Simulation summary

| Crystal | Symmetry | Case | Functional | ΔE_f [eV] |
|---|---|---|---|---|
| monoclinic In4PAs3 | Pm, #6 | neutral H(i), 32-atom supercell, elemental reference states | PET-OMat-S (machine-learned potential) | 0.67 |